First-principles data

crystal	space group	system	method	remark	result	observed
trigonal SiH	P-3m1, trigonal	under biaxial strain of -1% in the (0001) plane	r²SCAN+D3(BJ)	without LO-TO splitting	highest phonon wavenumber at q = 0 (without LO–TO splitting) 2203 cm-1	-
trigonal SbBN2	P-3m1, trigonal	-	rev-vdW-DF2	-	C13 4.93 GPa; C33 28.46 GPa; C44 2.48 GPa; Voigt-Reuss-Hill Poisson ratio ν_VRH 0.278	-
GeSi3O8	C2/m	-	HSE06@PBE	-	theoretical energy gap 5.8 eV	-
orthorhombic TiSiO4 (titanium orthosilicate)	Cmmm, orthorhombic	at the lattice parameters of GeSiO4	hybrid DFT (HSE06)	-	theoretical lowest direct bandgap 2.782 eV	-
tetragonal Ni4PtCo2Fe	P4mm, tetragonal	-	EAM (force field)	-	bulk elastic modulus 182 GPa	-
rhombohedral LiInO2 (lithium indium oxide)	R-3m, rhombohedral	-	DFT (PBE)	doubtful	hole eff. mass (directional harmonic avg.) 1.166 m₀	-
trigonal Al3Ga3P2As4	P3m1, trigonal	applied [1-100]–[0001] shear of +3.38%	HSE06@PBE	-	theoretical lowest direct bandgap 1.769 eV	-
tetragonal ZnCoCs6Cl10	I-42m, tetragonal	at 4.5 gigapascals	DFT (PBEsol)	-	volume 27 Å^3/atom	-
trigonal InGa2SbBi2	P3m1, trigonal	under biaxial strain of +1.5% in the (0001) plane	PET-OMAD-S (machine-learned potential)	-	strain energy Es 3.580 meV/atom; average of the two in-plane principal stresses (tension taken as positive) 1.154 GPa	-
monoclinic GaInO3	C2/m, monoclinic	-	HSE06@PBE	-	theoretical lowest direct bandgap 3.103 eV	band gap = 3.3 eV (β-Ga2O3 type, approximate)
tetragonal ordered In0.25Sc0.5Ga0.25N	I-4m2, tetragonal	-	DFT (PBE)	-	theoretical lowest direct bandgap 1.679 eV	-
rhombohedral Co17Gd2C3	R-3m, rhombohedral	-	PBE+U	-	heat of formation 0.0 eV/atom	-
rhombohedral ordered Mg0.5Cd0.5Al0.5Ga1.5Se4	R3m, rhombohedral	-	DFT-LDA	-	average electron effective mass 0.07 m₀	-
cubic RbBr (rubidium bromide)	Pm-3m, cubic	applied [001]–[110] shear of +2.25%	HSE06@PBE	-	theoretical energy gap 5.7 eV	unstrained RbBr (rocksalt, Fm-3m): band gap = 7.4 eV
monoclinic Ta3SbO10	Pm, monoclinic	-	DFT (PBEsol)	-	hole eff. mass (directional harmonic avg.) 2.095 m₀	-
rhombohedral Sn3Zr3N8	R-3m, rhombohedral	-	PET-OMat-S (machine-learned potential)	-	heat of formation -0.6 eV/atom	-